Simulation summary

HfZrCO in P3m1 / PBEsol / volume: 12.1 Å³ per atom
MgPb₃Se₄ in Pm-3m / PET-OMat-S (machine-learned potential) / volume: 28.2 Å³ per atom